Calculated properties

- GeNa<sub>4</sub>O<sub>5</sub>SSi in Cm, monoclinic: r2SCAN (remark: doubtful: it includes the strain energy of another functional's geometry) E<sub>mix</sub> (ref. Na<sub>4</sub>SiGeO<sub>6</sub> and Na<sub>4</sub>SiGeS<sub>6</sub>, both Cm) 78.29 meV per atom